According to r2SCAN, Nb6HfMg2O11 (space group P-3m1) has a modulus of rigidity of 96 GPa and a Young's modulus of 249 GPa. According to r2SCAN, interstitial O in K26Si6O25 (space group P3) has a binding energy of an extra oxygen atom to the host lattice of 0.98 eV, a relaxation volume of one O interstitial of 5.9 Å³ and a M_tot(host cell + one O atom) − M_tot(host cell) of 0.00 μB. At the VASP (PBEsol, Makov-Payne) level, 10^17.7 cm⁻³ Si in AlGaN with 40% Al, grown at 1300 °C and Δμ(N) = −1 eV shows a log₁₀ of the free-electron density ne in cm⁻³ of 17.52, a log10([V_cation]_total/cm⁻³), bound vacancies included of 2.894 and a donor chemical potential relative to saturation of -1.58 eV. According to r²SCAN+rVV10, CrTiO5 (space group Cmc21) has a total magnetic moment per atom of 0.00 Bohr magnetons per atom.